Computed values

HSE06 gives the monoclinic GaInS$_{2}$ (010) surface (P2$_{1}$/m) (9.2 Å thick film) a valence band maximum below the vacuum level of 5.2 eV.
rev-vdW-DF2 gives the orthorhombic SnSeTe (010) surface (Pnma) (8.0 Å thick film) a calculated direct band gap of 0.579 eV.
r2SCAN gives orthorhombic Sn$_{3}$Ga$_{12}$Sb$_{6}$Te$_{2}$S (Fmm2) a mean atomic volume of 29 Å^3/atom.
r2SCAN+SOC gives a neutral Sc-on-Ru antisite in ScRu2Ga2 (P4/mbm) (30-atom cell) a DOS within ~0.4 eV of E$_{F}$ of 0.480 states/eV per atom.
r2SCAN+rVV10 gives beta-NbBiO$_{4}$ (remark: doubtful: it includes the strain energy of another functional's geometry) a formation enthalpy of -2.3 eV/atom.
r2SCAN gives neutral antisite Zr on the In sublattice in tetragonal In$_{2}$Cu$_{3}$PdZr$_{2}$ (P$\bar{4}$m2) (calculated in a cell of 32 atoms) a largest atomic shift in the host crystal of 0.157 Å.
r2SCAN predicts that the tetragonal Cu$_{4}$Pt$_{5}$W (110) surface (P4/mmm) (3.9 Å thick film) has a work function of 5.2 eV.
BLYP predicts that a neutral missing In atom in tetragonal InRh$_{4}$TiMg$_{2}$ (P4/mmm) (32-atom supercell, referenced to the pure elements) (remark: doubtful: it includes the strain energy of another functional's geometry) has a formation enthalpy of 1.9 eV.